Simulation summary

With rev-vdW-DF2, we obtain for an ordered monolayer of the carboxylic acid C5H10O2 (R-COOH → RCOO* + ½ H2, R = butyl) on pristine (001) surface of β-Mo$_2$N (5.54 molecules per nm², 1 per cell) (remark: this kind of calculation missed its lab check; r2SCAN+rVV10's magnetism here may be an artefact; such tilts were far too large) a polar angle of the tail axis measured from the substrate normal of 28 degrees.

With rev-vdW-DF2, we obtain for an ordered monolayer of the sulfonic acid C18H38O3S (R-SO3H → RSO3* + ½ H2, R = octadecyl) on bare (111)-oriented iridium surface (5.24 molecules per nm², 1 per cell) (remark: this kind of calculation missed its lab check; such tilts were far too large) a polar angle of the tail axis measured from the substrate normal of 19 degrees.

With rev-vdW-DF2, we obtain for an ordered monolayer of the carboxylic acid C11H5F17O2 (R-COOH → RCOO* + ½ H2, R = 1H,1H,2H,2H-perfluorodecyl) on bare Re(0001) (3.05 molecules per nm², 1 per cell) (remark: this kind of calculation missed its lab check; such tilts were far too large) a polar angle of the tail axis measured from the substrate normal of 46 degrees.

With rev-vdW-DF2, we obtain for an ordered monolayer of the alcohol C10H5F17O (R-OH → RO* + ½ H2, R = 1H,1H,2H,2H-perfluorodecyl) on bare (110)-oriented tantalum surface (2.61 molecules per nm², 1 per cell) (remark: this kind of calculation missed its lab check; such tilts were far too large) a polar angle of the tail axis measured from the substrate normal of 50 degrees.

Calculations on an ordered monolayer of the thiol C10H5F17S (R-SH → RS* + ½ H2, R = 1H,1H,2H,2H-perfluorodecyl) on bare (111)-oriented palladium surface (3.81 molecules per nm², 1 per cell) with rev-vdW-DF2 (remark: this kind of calculation missed its lab check; r2SCAN+rVV10's magnetism here may be an artefact; such tilts were far too large) yield a polar angle of the tail axis measured from the substrate normal of 9 degrees.

With rev-vdW-DF2, we obtain for an ordered monolayer of the thiol C4H10S (R-SH → RS* + ½ H2, R = butyl) on bare Cu(110) (5.58 molecules per nm², 1 per cell) (remark: this kind of calculation missed its lab check; without the metal adatoms that real thiolates bind; such tilts were far too large) a polar angle of the tail axis measured from the substrate normal of 26 degrees.

Calculations on an ordered monolayer of the thiol C10H5F17S (R-SH → RS* + ½ H2, R = 1H,1H,2H,2H-perfluorodecyl) on bare (100)-oriented TiC surface (2.68 molecules per nm², 1 per cell) with rev-vdW-DF2 (remark: this kind of calculation missed its lab check; such tilts were far too large) yield a polar angle of the tail axis measured from the substrate normal of 49 degrees.

With rev-vdW-DF2, we obtain for an ordered monolayer of the phosphonic acid C11H25O4P (R-PO(OH)2 → RPO3H* + ½ H2, R = 11-hydroxyundecyl) on bare (100)-oriented TiN surface (3.74 molecules per nm², 1 per cell) (remark: this kind of calculation missed its lab check; such tilts were far too large) a polar angle of the tail axis measured from the substrate normal of 50 degrees.

With rev-vdW-DF2, we obtain for an ordered monolayer of the amine C8H19N (R-NH2 → RNH2*, R = octyl) on bare wurtzite ZnO(10-10) (2.98 molecules per nm², 1 per cell) (remark: this kind of calculation missed its lab check; such tilts were far too large) a polar angle of the tail axis measured from the substrate normal of 60 degrees.

Calculations on an ordered monolayer of the phosphonic acid C18H39O3P (R-PO(OH)2 → RPO3* + H2, R = octadecyl) on bare (0001)-oriented ruthenium surface (3.97 molecules per nm², 1 per cell) with rev-vdW-DF2 (remark: this kind of calculation missed its lab check; such tilts were far too large) yield a polar angle of the tail axis measured from the substrate normal of 47 degrees.

Calculations on an ordered monolayer of the silanetriol C6H8O3Si (O-H* + R-Si(OH)3 → O-Si(OH)2R* + H2O, R = phenyl) on monoclinic ZrO$_2$($\bar{1}$11) hydroxylated to 4.5 bridging OH nm⁻² (2.25 molecules per nm², 1 per cell) with rev-vdW-DF2 (remark: this kind of calculation missed its lab check; such tilts were far too large; the silanes aren't cross-linked; protons moved, so the layer isn't quite the equation's product; includes a rearrangement of the surface) yield a polar angle of the tail axis measured from the substrate normal of 54 degrees.

With rev-vdW-DF2, we obtain for an ordered monolayer of the phosphonic acid C7H9O3P (R-PO(OH)2 → RPO3H* + H*, R = benzyl, H* on a surface anion) on clean anatase TiO$_2$(101) surface (2.58 molecules per nm², 1 per cell) (remark: this kind of calculation missed its lab check; such tilts were far too large; protons moved, so the layer isn't quite the equation's product) a polar angle of the tail axis measured from the substrate normal of 68 degrees.

Calculations on an ordered monolayer of the alcohol C10H5F17O (R-OH → RO* + ½ H2, R = 1H,1H,2H,2H-perfluorodecyl) on bare (111)-oriented gold surface (3.43 molecules per nm², 1 per cell) with rev-vdW-DF2 (remark: this kind of calculation missed its lab check; such tilts were far too large; without the herringbone reconstruction) yield a polar angle of the tail axis measured from the substrate normal of 36 degrees.

With rev-vdW-DF2, we obtain for an ordered monolayer of the sulfonic acid C18H38O3S (R-SO3H → RSO3* + ½ H2, R = octadecyl) on bare NiAl(110) (4.33 molecules per nm², 1 per cell) (remark: this kind of calculation missed its lab check; such tilts were far too large) a polar angle of the tail axis measured from the substrate normal of 37 degrees.

Calculations on an ordered monolayer of the phosphonic acid C8H19O3P (R-PO(OH)2 → RPO3H* + H*, R = octyl, H* on a surface anion) on bare (1$\bar{1}$02) surface of α-Al$_2$O$_3$ (4.11 molecules per nm², 1 per cell) with rev-vdW-DF2 (remark: this kind of calculation missed its lab check; such tilts were far too large) yield a polar angle of the tail axis measured from the substrate normal of 45 degrees.

With rev-vdW-DF2, we obtain for an ordered monolayer of the thiol C7H8S (R-SH → RS* + ½ H2, R = benzyl) on bare Al(111) (3.63 molecules per nm², 1 per cell) (remark: this kind of calculation missed its lab check; such tilts were far too large) a polar angle of the tail axis measured from the substrate normal of 46 degrees.

Calculations on an ordered monolayer of the carboxylic acid C7H6O2 (R-COOH → RCOO* + H*, R = phenyl, H* on a surface anion) on bare GaN(10-10) (3.04 molecules per nm², 1 per cell) with rev-vdW-DF2 (remark: this kind of calculation missed its lab check; such tilts were far too large) yield a polar angle of the tail axis measured from the substrate normal of 49 degrees.